## tetragonal NiCoCrO4 in P4122
r2SCAN+U results
formation energy: -1.64 eV/atom

## triclinic Mn(SO4)F in P-1
r2SCAN+U results
formation energy: -1.89 eV/atom

## monoclinic FrHgSbTe3 in P21/m
r2SCAN+rVV10 results
formation energy: -0.48 eV/atom

## Ba2Cu7(AsO4)6 in P-1
DFT-r2SCAN results
formation energy: -1.41 eV/atom

## cubic VRh2Zn in Fm-3m
DFT-r2SCAN results
formation energy: -0.49 eV/atom

## tetragonal Zr2AuIn in P4/mmm
DFT-r2SCAN results
formation energy: -0.47 eV/atom

## tetragonal HfNb2Pd5Pt4 in I4/mmm
DFT-r2SCAN results
formation energy: -0.72 eV/atom

## monoclinic LiAgP2S6 in C2/c
DFT-r2SCAN results
formation energy: -0.41 eV/atom